Simulation summary

| Formula | Space group | Case | Method | Remark | Result |
|---|---|---|---|---|---|
| AlCd2AgS4 | I-42m | - | a photovoltaic cell's simulation (drift-diffusion, with HSE06's gap and AMSET on r2SCAN's bands) | - | PCE under a 638 nm laser 0.00 % |
| stannite InZn2CuSe4 | - | light: 638, lifetime: 1, gap: HSE06, bands: semilocal, hole mobility: 5.7 | a photovoltaic cell's simulation (drift-diffusion from r2SCAN+rVV10 and HSE06, with an input set by hand) | with an input set by hand | PCE under a 638 nm laser 40.8 %; open-circuit voltage under 638 nm laser illumination 1.04 V; short-circuit current density Jsc normalized to laser irradiance at 638 nm 502 mA/W; PV cell fill factor under monochromatic laser light at 638 nm 78 % |
| BeHgTe2 | I-42d | - | a photovoltaic cell's simulation (drift-diffusion, with HSE06's gap and AMSET on r2SCAN's bands) | - | PCE under a 638 nm laser 44.6 %; PV cell fill factor under monochromatic laser light at 638 nm 83 %; short-circuit current density Jsc normalized to laser irradiance at 638 nm 459 mA/W; open-circuit voltage under 638 nm laser illumination 1.17 V |
| CuAl2AsSe2 | I-4m2 | - | a photovoltaic cell's simulation (drift-diffusion, with HSE06's gap and AMSET on r2SCAN's bands) | - | PCE under a 638 nm laser 46.3 %; PV cell fill factor under monochromatic laser light at 638 nm 73 %; short-circuit current density Jsc normalized to laser irradiance at 638 nm 483 mA/W; open-circuit voltage under 638 nm laser illumination 1.31 V |